crystal; symmetry; functional; remark; energy of formation [eV per atom]
CoAgSi2; Pmn21; r²SCAN; doubtful: it includes the strain energy of another functional's geometry; 0.17
ordered GeS1.5Te0.5; No. 156; PBE+D3(BJ); -; -0.25
AlBN2; No. 156; MACE-MPA-0 (machine-learned potential); doubtful: it includes the strain energy of another functional's geometry; -0.56
NbMoSSe3; No. 156; r²SCAN+rVV10; doubtful: it includes the strain energy of another functional's geometry; -0.90
HfZrGeO6; No. 156; SCAN; doubtful: it includes the strain energy of another functional's geometry; -2.89
FeNi2; No. 63; GGA-PBE; -; -0.06
SnWO5; No. 107; LDA; -; -1.90
TaTiSe2Te2; P3m1; rev-vdW-DF2; -; -0.69
YCo3B2; No. 191; LDA; doubtful: it includes the strain energy of another functional's geometry; -0.58
SrCaNb2O6; P4/mmm; GGA-PBE; doubtful: it includes the strain energy of another functional's geometry; -2.78
ordered Si0.25Ge0.75; No. 187; MACE-MPA-0 (machine-learned potential); -; 0.02
NbWIr2O8; Pm; r²SCAN; doubtful: it includes the strain energy of another functional's geometry; -1.64